Calculated properties

Si(100)-2×1 fully covered by H–Si–Si–NH2 dimers with the same orientation along the row, reaction Si-H* + HfCl4 → Si-HfCl3* + HCl, A = 1.18 nm² per cell by r2SCAN+rVV10 (remark: this method missed its lab check on barriers) -> activation barrier from the adsorbed state 2.34 eV, TS energy relative to separated reactants 0.51 eV
OH/H-terminated Si0.5Ge0.5(100) (Si-OH and Ge-H on every dimer, alternating from side to side along the row), reaction Ge-H* + MoOCl4 → Ge-MoOCl3* + HCl, A = 1.22 nm² per cell by optB88-vdW//r2SCAN+rVV10 (remark: r2SCAN+rVV10 missed its lab check on barriers; an electron probably moves on adsorption; one random arrangement of the alloy) -> activation barrier from the adsorbed state 0.97 eV
SiOCH model surface of methylated a-SiO2 (2.8 Si-CH3/nm², 1.4 OH/nm²), reaction Si(NCO)4 → SiC4N4O4(CH3)* (in which the surface's Si-C bond parts, with what it took from the surface in brackets), surface cell area 1.45 nm², p = 10 Pa by transition-state theory on optB88-vdW//r2SCAN+rVV10 (remark: r2SCAN+rVV10 missed its lab check on sticking probabilities; one patch of a glass that a learned potential made; the slab may have a lower form; with estimated vibrations) -> lg(k/s⁻¹) for the reaction starting from the adsorbed state, 250 °C -13.6
disordered RuO2 layer on Ru(0001), with 3.8 OH per nm² (a model of ruthenium's native oxide), carrying the product of O-H* + MoOCl4 → O-MoOCl3* + HCl, reaction MoOCl3* + H2 → MoHCl3(OH)*, A = 1.57 nm² per cell by r2SCAN+rVV10 (remark: not checked against measurements; one patch of a glass that a learned potential made) -> activation barrier from the adsorbed state 1.19 eV, TS energy relative to separated reactants 1.07 eV, E(adsorbed products) − E(separated reactants) 0.24 eV
clean TiN (100) facet, tris(cyclopentadienyl)lanthanum adsorbed on a full inhibitor layer of aniline (bound by aniline → C6H6N* + ½ H2; 4.5 per nm²), A = 1.78 nm² per cell by rev-vdW-DF2//r2SCAN+rVV10 (remark: not checked against measurements; its electronic state is in doubt) -> adsorption energy of the intact molecule, negative when bound -0.70 eV
bare Mo(110) surface, AlCl3 adsorbed on a full inhibitor layer of (dimethylamino)trimethylsilane (bound by SiMe3(NMe2) → SiC5H14N* + ½ H2; 2.0 per nm²), A = 1.54 nm² per cell by optB88-vdW//r2SCAN+rVV10 (remark: not checked against measurements; the inhibitors move aside, over an unknown barrier) -> adsorption energy of the intact molecule, negative when bound -2.01 eV
bare Ru(0001) surface, reaction [C4H9Si]H* + Hf(NMe2)4 → [C4H9Si]Hf(NMe2)3* + HNMe2 (Hf(NMe2)4 = tetrakis(dimethylamido)hafnium) at a full inhibitor layer of butylsilane (bound by SiH3(nBu) → SiC4H10* + H2; 6.3 per nm²), less one molecule per cell,, surface cell area 1.57 nm², p = 10 Pa by transition-state theory on optB88-vdW//r2SCAN+rVV10 (remark: not checked against measurements; from a constrained structure, not a true saddle; the final products' energy is unknown; the reference layer relaxed to a lower form; with estimated vibrations) -> log10 of the net turnover frequency in s⁻¹ at 150 °C, neglecting competing reactions -94.1, log10 of the net turnover frequency in s⁻¹ at 250 °C, neglecting competing reactions -77.4, log10 of the net turnover frequency in s⁻¹ at 350 °C, neglecting competing reactions -66.0
bare W(110), reaction [C4H9S]* + HfCl4 → Cl* + [C4H9S]HfCl3 at a full inhibitor layer of butanethiol (bound by BuSH → C4H9S* + ½ H2; 6.1 per nm²), 1.48 nm² cell, gas at 10 Pa by transition-state theory on rev-vdW-DF2//r2SCAN+rVV10 (remark: not checked against measurements; from a constrained structure, not a true saddle; the top may be a constrained point on the way into the layer; with estimated vibrations) -> lg(k/s⁻¹) for the reaction starting from the adsorbed state, 250 °C -29.0